Relaxed structures from a DFT study of Sc on Si's site at the C core of the 30° Shockley partial in SiC (F-43m)

They can include metastable forms and reference structures, such as a clean host or a free molecule. Learned potentials proposed many of the starting structures, and made any amorphous part.

The defect in the dipole's cell (C288ScSi287, charge +1), relaxed in r2SCAN:
576
Lattice="16.4965 -15.1155 0.7512 15.6266 15.1155 -0.6638 0 0 12.3218" pbc="T T T"
C 9.608 7.233 -0.284
C 13.216 4.703 -0.155
Si 20.337 5.346 -0.162
C 20.321 7.222 -0.165
Si 11.404 7.852 -0.199
Si 22.091 7.852 -0.217
C 11.423 9.751 -0.175
Si 18.612 2.831 -0.08
C 18.571 4.713 -0.123
Si 14.997 5.331 -0.128
C 14.984 7.22 -0.136
Si 16.764 7.846 -0.126
C 16.769 9.734 -0.099
Si 13.219 10.369 -0.111
Si 18.544 10.359 -0.111
C 18.561 12.245 -0.054
C 13.265 12.263 -0.04
Si 15.065 12.896 -0.015
Si 10.003 -2.282 0.25
Si 20.634 -2.19 0.178
C 9.956 -0.453 0.158
C 22.521 -5.329 0.312
C 24.322 -2.759 0.334
Si 8.259 -4.84 0.396
Si 24.315 -4.686 0.382
C 8.282 -3.028 0.422
C 6.463 -5.402 0.471
Si 4.692 -2.236 0.582
Si 26.15 -2.183 0.643
C 4.687 -0.333 0.721
C 31.675 -0.322 0.846
Si 3.01 0.328 0.769
C 26.304 -0.286 0.936
Si 29.925 0.32 0.894
C 3.227 2.215 0.918
Si 5.052 2.825 0.981
Si 26.533 2.902 1.136
C 5.095 4.715 1.053
C 26.547 4.766 1.172
Si 6.902 5.325 1.177
Si 8.707 7.87 1.231
C 8.762 2.116 1.276
C 24.76 2.342 1.263
C 10.516 4.69 1.31
Si 22.993 5.386 1.294
C 22.986 7.248 1.305
C 7.294 -0.548 1.376
Si 10.551 2.79 1.353
Si 21.265 2.849 1.407
C 15.9 4.707 1.421
C 21.235 4.728 1.37
Si 12.307 5.324 1.368
Si 17.673 5.336 1.416
C 12.3 7.22 1.356
C 17.656 7.22 1.409
Si 14.089 7.846 1.401
Si 19.429 7.846 1.386
C 14.103 9.739 1.43
C 19.426 9.725 1.41
C 23.11 -0.305 1.518
Si 24.744 0.529 1.533
C 14.173 2.19 1.456
C 19.516 2.205 1.466
Si 15.943 2.821 1.464
Si 15.889 10.365 1.451
C 15.927 12.257 1.515
Si 17.71 12.893 1.512
C 12.521 -0.333 1.594
C 17.849 -0.319 1.578
Si 8.989 0.227 1.552
Si 14.272 0.304 1.566
Si 19.599 0.321 1.554
C 14.399 -12.903 1.691
Si 16.185 -12.27 1.672
C 16.232 -10.382 1.73
Si 18.019 -9.752 1.74
C 14.451 -5.35 1.75
Si 16.224 -4.72 1.733
C 16.178 -2.836 1.68
Si 12.612 -2.217 1.7
Si 17.945 -2.204 1.678
Si 12.696 -9.736 1.78
C 12.695 -7.86 1.799
C 18.034 -7.863 1.761
Si 14.47 -7.232 1.764
Si 19.821 -7.237 1.794
C 19.814 -5.345 1.775
Si 10.899 -4.754 1.828
Si 21.599 -4.712 1.823
C 10.869 -2.888 1.795
C 21.563 -2.819 1.761
Si 23.34 -2.169 1.792
C 23.413 -7.88 1.91
Si 9.141 -7.259 1.909
C 9.133 -5.4 1.931
Si 7.358 -2.351 1.914
C 25.22 -5.33 1.958
Si 5.571 -4.775 2.027
Si 27.025 -4.731 2.105
C 5.579 -2.903 2.066
C 27.063 -2.832 2.18
Si 5.747 0.274 2.189
Si 28.883 -2.219 2.26
C 2.166 -0.327 2.299
Si 0.427 0.317 2.336
C 29.024 -0.322 2.412
Si 27.3 0.332 2.494
C 5.973 2.152 2.512
C 27.38 2.227 2.644
C 7.808 4.659 2.746
Si 25.665 5.384 2.737
Si 7.81 2.734 2.753
Si 23.884 2.949 2.83
C 23.88 4.794 2.821
Si 9.603 5.313 2.824
C 9.606 7.225 2.796
C 11.475 2.175 2.942
C 22.163 2.227 2.947
C 13.216 4.702 2.927
Si 20.339 5.35 2.918
C 14.985 7.221 2.945
C 20.324 7.228 2.915
Si 11.402 7.849 2.883
Si 22.095 7.862 2.862
C 11.419 9.749 2.906
C 16.856 2.196 3.017
Si 13.259 2.812 2.974
Si 18.615 2.832 2.999
C 18.574 4.714 2.956
Si 14.998 5.331 2.953
Si 16.766 7.848 2.954
C 16.775 9.738 2.981
Si 13.215 10.367 2.972
Si 18.555 10.364 2.968
C 13.256 12.262 3.045
C 18.593 12.256 3.022
C 15.196 -0.323 3.112
C 20.493 -0.309 3.121
Si 11.58 0.292 3.106
Si 16.946 0.311 3.102
Si 22.219 0.341 3.054
Si 15.054 12.895 3.07
C 17.052 -12.903 3.203
Si 18.85 -12.27 3.217
C 13.52 -2.846 3.238
C 18.86 -2.832 3.243
Si 15.277 -2.208 3.207
C 9.78 -0.358 3.201
Si 13.534 -12.262 3.252
C 13.569 -10.378 3.304
C 18.902 -10.381 3.282
Si 20.7 -9.76 3.334
Si 15.35 -9.748 3.28
C 15.358 -7.862 3.3
C 20.72 -7.863 3.348
Si 17.139 -7.234 3.297
C 11.796 -5.372 3.349
C 17.125 -5.347 3.282
Si 13.56 -4.727 3.292
Si 18.904 -4.719 3.298
Si 9.955 -2.235 3.318
Si 20.63 -2.195 3.262
C 10.037 -7.874 3.421
Si 11.81 -7.243 3.355
Si 22.515 -7.238 3.422
C 22.521 -5.327 3.392
C 24.329 -2.752 3.411
C 6.458 -5.381 3.549
Si 8.226 -4.754 3.476
Si 24.316 -4.685 3.462
C 8.191 -2.846 3.495
Si 4.756 -2.247 3.652
Si 26.172 -2.196 3.719
C 4.91 -0.353 3.76
Si 3.124 0.306 3.829
C 31.645 -0.324 3.938
C 26.398 -0.315 4.023
Si 29.904 0.32 3.986
Si 24.762 0.528 4.02
C 3.251 2.201 3.991
Si 5.065 2.815 4.052
C 5.1 4.712 4.125
Si 26.544 2.906 4.22
Si 6.905 5.318 4.249
C 24.782 2.336 4.347
C 26.552 4.768 4.256
Si 8.707 7.869 4.309
C 8.745 2.125 4.386
Si 10.55 2.792 4.448
C 10.515 4.691 4.394
Si 22.992 5.392 4.38
C 12.301 7.221 4.436
C 22.986 7.254 4.385
C 14.184 2.193 4.534
C 19.515 2.207 4.546
Si 15.952 2.824 4.544
Si 21.263 2.853 4.489
C 15.904 4.71 4.501
C 21.235 4.731 4.45
Si 12.309 5.326 4.451
Si 17.676 5.339 4.496
C 17.658 7.222 4.49
Si 14.091 7.847 4.481
Si 19.431 7.849 4.466
C 14.105 9.74 4.509
C 19.429 9.728 4.493
Si 15.892 10.367 4.53
C 12.54 -0.333 4.639
C 23.197 -0.273 4.614
Si 14.289 0.306 4.626
Si 19.593 0.323 4.641
C 15.933 12.258 4.59
Si 17.719 12.896 4.583
C 17.848 -0.318 4.661
C 14.392 -12.902 4.774
Si 16.179 -12.268 4.755
C 16.228 -10.38 4.812
Si 18.015 -9.748 4.821
C 18.032 -7.859 4.842
Si 14.472 -7.232 4.847
C 14.454 -5.351 4.832
Si 16.225 -4.72 4.815
C 10.868 -2.868 4.836
C 16.181 -2.836 4.762
C 21.575 -2.806 4.841
Si 12.62 -2.217 4.763
Si 17.945 -2.203 4.76
Si 8.927 0.259 4.791
Si 12.699 -9.736 4.863
C 12.698 -7.862 4.883
Si 19.821 -7.233 4.875
C 19.816 -5.339 4.855
Si 10.899 -4.745 4.888
Si 21.603 -4.704 4.903
Si 23.361 -2.15 4.877
C 23.414 -7.884 4.984
Si 9.141 -7.253 4.97
C 9.133 -5.39 4.976
C 25.218 -5.33 5.038
Si 5.575 -4.77 5.116
Si 7.34 -2.299 5.128
Si 27.023 -4.731 5.189
C 5.578 -2.902 5.171
C 27.058 -2.831 5.271
Si 28.876 -2.213 5.347
C 2.19 -0.323 5.341
Si 0.443 0.317 5.392
Si 5.713 0.295 5.389
C 28.997 -0.316 5.512
Si 27.255 0.346 5.595
C 5.952 2.182 5.601
C 7.338 -0.485 5.676
C 27.378 2.232 5.731
Si 7.801 2.765 5.847
C 7.804 4.68 5.826
Si 25.66 5.391 5.818
Si 23.89 2.915 5.901
C 23.883 4.779 5.897
Si 9.604 5.323 5.905
C 9.608 7.233 5.876
Si 22.095 7.862 5.942
C 11.505 2.186 6.019
C 22.162 2.23 6.024
C 13.225 4.712 6.007
C 18.575 4.716 6.037
Si 15.005 5.338 6.033
Si 20.34 5.351 5.999
C 14.989 7.225 6.025
C 20.325 7.228 5.995
Si 11.405 7.852 5.963
Si 16.768 7.851 6.034
C 11.423 9.751 5.985
Si 18.551 10.363 6.047
Si 22.254 0.354 6.117
C 16.859 2.199 6.099
Si 13.276 2.825 6.054
Si 18.617 2.834 6.08
C 16.774 9.738 6.061
Si 13.22 10.369 6.051
C 18.572 12.249 6.103
C 13.266 12.263 6.122
Si 15.067 12.897 6.148
C 9.984 -0.363 6.216
C 15.194 -0.32 6.189
C 20.511 -0.302 6.191
Si 11.682 0.299 6.171
Si 16.946 0.313 6.181
C 17.058 -12.904 6.277
Si 13.533 -12.263 6.336
Si 18.855 -12.272 6.289
C 13.515 -2.841 6.314
C 18.863 -2.828 6.323
Si 15.276 -2.205 6.286
Si 20.634 -2.189 6.339
C 13.57 -10.378 6.387
C 18.904 -10.381 6.356
Si 20.701 -9.762 6.408
Si 15.35 -9.748 6.363
C 15.36 -7.862 6.382
C 20.721 -7.863 6.426
Si 11.806 -7.236 6.433
Si 17.14 -7.233 6.379
C 11.788 -5.362 6.423
C 17.127 -5.346 6.363
Si 13.557 -4.723 6.37
Si 18.906 -4.717 6.379
Si 10.002 -2.25 6.384
C 10.027 -7.853 6.502
Si 22.514 -7.235 6.497
C 22.519 -5.326 6.469
Si 8.259 -4.81 6.544
Si 24.314 -4.685 6.542
C 8.282 -2.988 6.548
C 24.322 -2.758 6.494
C 6.468 -5.389 6.628
Si 4.71 -2.23 6.729
Si 26.149 -2.182 6.804
C 4.737 -0.334 6.845
Si 3.048 0.323 6.918
C 31.677 -0.322 7.012
C 26.303 -0.286 7.098
Si 29.926 0.32 7.057
C 3.233 2.215 7.075
Si 5.056 2.831 7.13
C 5.096 4.724 7.208
Si 26.533 2.902 7.298
C 26.548 4.767 7.334
Si 6.901 5.342 7.323
C 7.382 -0.484 7.429
C 8.788 2.163 7.436
C 24.76 2.344 7.425
Si 8.708 7.877 7.389
Si 10.572 2.817 7.519
C 10.528 4.71 7.471
C 21.238 4.733 7.531
Si 12.316 5.337 7.53
Si 22.995 5.393 7.455
C 12.307 7.23 7.517
C 22.988 7.259 7.466
Si 19.435 7.855 7.546
C 14.191 2.199 7.618
C 19.518 2.208 7.627
Si 15.955 2.829 7.626
Si 21.266 2.853 7.568
C 15.908 4.714 7.582
Si 17.679 5.343 7.577
C 17.662 7.227 7.57
Si 14.095 7.852 7.562
C 14.108 9.744 7.591
C 19.437 9.736 7.57
Si 15.895 10.37 7.611
C 12.573 -0.324 7.733
C 17.851 -0.316 7.74
C 23.109 -0.304 7.679
Si 9.041 0.282 7.672
Si 14.306 0.312 7.717
Si 19.6 0.324 7.716
Si 24.743 0.53 7.695
C 15.936 12.261 7.676
Si 17.724 12.896 7.67
Si 16.186 -12.27 7.834
C 16.18 -2.833 7.842
Si 17.946 -2.202 7.84
C 14.4 -12.903 7.854
C 16.232 -10.381 7.892
Si 18.019 -9.752 7.901
Si 12.697 -9.735 7.942
C 18.034 -7.862 7.923
Si 14.471 -7.231 7.926
C 14.453 -5.349 7.91
C 19.814 -5.343 7.936
Si 16.225 -4.718 7.894
C 10.88 -2.873 7.923
C 21.562 -2.817 7.922
Si 12.629 -2.208 7.851
C 12.696 -7.86 7.96
Si 19.821 -7.236 7.955
Si 10.904 -4.741 7.975
Si 21.599 -4.711 7.983
Si 7.367 -2.28 8.02
Si 23.34 -2.168 7.953
C 23.411 -7.867 8.06
Si 9.139 -7.24 8.07
C 9.13 -5.367 8.089
C 25.22 -5.325 8.117
Si 5.582 -4.757 8.183
C 5.6 -2.884 8.219
Si 27.026 -4.728 8.265
C 27.064 -2.83 8.341
Si 5.808 0.295 8.285
Si 28.884 -2.218 8.421
C 2.193 -0.324 8.452
Si 0.443 0.317 8.494
C 29.024 -0.322 8.574
Si 27.301 0.333 8.655
C 5.988 2.173 8.658
C 27.381 2.227 8.805
Si 7.823 2.803 8.897
C 7.802 4.712 8.88
Si 25.665 5.39 8.896
Si 23.884 2.951 8.99
C 23.881 4.798 8.982
Si 9.606 5.333 8.981
C 9.61 7.24 8.955
Si 11.406 7.857 9.043
Si 22.1 7.874 9.023
C 11.495 2.194 9.095
C 22.163 2.229 9.108
Si 13.269 2.825 9.134
C 13.225 4.714 9.087
C 18.577 4.719 9.118
Si 15.004 5.338 9.114
Si 20.342 5.355 9.079
C 14.991 7.228 9.105
C 20.328 7.236 9.076
Si 16.771 7.854 9.114
C 16.781 9.744 9.141
C 11.422 9.756 9.066
Si 13.219 10.372 9.132
Si 18.562 10.37 9.127
C 9.942 -0.37 9.176
Si 11.634 0.308 9.235
Si 22.219 0.342 9.215
C 16.859 2.2 9.18
Si 18.617 2.835 9.161
C 13.26 12.265 9.205
C 18.607 12.263 9.183
Si 15.059 12.897 9.228
C 15.199 -0.32 9.278
C 20.493 -0.308 9.284
Si 16.948 0.314 9.266
C 17.058 -12.903 9.363
Si 13.535 -12.262 9.413
Si 18.855 -12.271 9.373
C 18.906 -10.381 9.442
Si 15.351 -9.747 9.442
C 17.125 -5.346 9.444
C 13.52 -2.842 9.397
C 18.859 -2.83 9.405
Si 15.278 -2.204 9.369
Si 20.63 -2.195 9.424
C 13.57 -10.376 9.466
Si 20.703 -9.758 9.491
C 15.358 -7.861 9.462
C 20.722 -7.861 9.509
Si 11.81 -7.236 9.513
Si 17.139 -7.233 9.459
C 11.794 -5.364 9.503
Si 13.56 -4.723 9.451
Si 18.904 -4.719 9.46
Si 9.995 -2.204 9.45
C 10.036 -7.865 9.578
Si 22.516 -7.234 9.58
C 22.522 -5.324 9.552
Si 8.228 -4.718 9.639
Si 24.317 -4.682 9.622
C 24.329 -2.75 9.572
C 6.465 -5.361 9.711
C 8.194 -2.753 9.655
Si 4.777 -2.239 9.804
Si 26.173 -2.195 9.88
C 4.971 -0.345 9.909
Si 3.147 0.309 9.982
C 31.652 -0.322 10.093
Si 29.908 0.32 10.144
C 3.26 2.201 10.15
C 26.398 -0.314 10.184
Si 24.762 0.529 10.18
Si 5.072 2.819 10.198
C 5.105 4.714 10.284
Si 26.544 2.907 10.38
C 26.552 4.769 10.414
Si 6.908 5.331 10.404
C 8.716 2.279 10.471
C 24.782 2.337 10.507
Si 22.992 5.393 10.54
C 22.986 7.257 10.545
Si 8.709 7.875 10.47
Si 10.527 2.801 10.585
C 10.525 4.708 10.55
C 21.235 4.732 10.611
Si 12.31 5.333 10.609
C 12.306 7.228 10.596
Si 19.431 7.847 10.628
Si 14.093 7.85 10.642
C 14.18 2.193 10.697
C 19.514 2.207 10.708
Si 15.948 2.824 10.707
Si 21.263 2.853 10.651
C 15.904 4.71 10.663
Si 17.675 5.339 10.658
C 17.658 7.222 10.651
C 14.108 9.743 10.669
C 19.427 9.727 10.656
Si 15.894 10.369 10.69
C 15.935 12.26 10.749
Si 17.722 12.896 10.742
C 12.532 -0.332 10.806
C 17.844 -0.318 10.826
C 23.197 -0.273 10.775
Sc 8.725 0.155 10.805
Si 14.28 0.306 10.795
Si 19.591 0.323 10.805
C 14.395 -12.902 10.934
Si 16.182 -12.268 10.914
C 16.177 -2.834 10.925
Si 12.616 -2.214 10.926
Si 17.943 -2.203 10.923
C 16.23 -10.38 10.972
Si 12.699 -9.733 11.023
Si 18.018 -9.749 10.981
C 12.696 -7.858 11.043
C 18.034 -7.859 11.003
Si 14.471 -7.23 11.007
Si 19.823 -7.234 11.036
C 14.451 -5.348 10.993
C 19.817 -5.34 11.017
Si 10.9 -4.74 11.046
Si 16.224 -4.719 10.977
C 10.866 -2.868 10.993
C 21.576 -2.807 11.003
Si 23.362 -2.15 11.038
C 23.415 -7.875 11.146
Si 9.14 -7.248 11.127
C 9.131 -5.381 11.132
Si 21.604 -4.705 11.065
C 25.219 -5.326 11.199
Si 5.572 -4.779 11.281
Si 27.025 -4.728 11.35
C 5.566 -2.907 11.34
Si 7.336 -2.355 11.348
C 27.059 -2.829 11.432
Si 28.878 -2.212 11.507
C 2.196 -0.322 11.494
Si 0.444 0.317 11.547
Si 5.65 0.321 11.593
C 28.999 -0.315 11.67
Si 27.256 0.346 11.754
C 5.948 2.187 11.763
C 27.378 2.232 11.89
Si 7.802 2.781 11.977
C 7.799 4.693 11.995
Si 25.66 5.389 11.976
Si 23.889 2.913 12.061
C 23.883 4.777 12.057
Si 9.605 5.323 12.062
C 7.12 -0.623 12.173
C 11.472 2.167 12.171
C 22.161 2.229 12.185
Si 13.253 2.811 12.21
Si 11.617 0.271 12.33
Si 16.935 0.31 12.347
Si 22.254 0.353 12.278
C 16.853 2.195 12.261
C 17.06 -12.904 12.437
Si 18.858 -12.271 12.449
C 15.178 -0.322 12.36
C 20.511 -0.303 12.352
Si 13.533 -12.262 12.496
C 13.57 -10.377 12.546
C 18.907 -10.382 12.516
Si 15.35 -9.747 12.522
C 15.359 -7.862 12.542
Si 17.14 -7.233 12.54
C 17.126 -5.346 12.524
Si 13.553 -4.722 12.533
Si 18.905 -4.718 12.54
C 13.506 -2.84 12.481
C 18.862 -2.829 12.484
Si 15.268 -2.206 12.451
Si 20.705 -9.765 12.57
C 20.723 -7.867 12.588
Si 11.804 -7.234 12.594
C 11.783 -5.359 12.586
C 10.027 -7.856 12.658
Si 22.516 -7.239 12.662
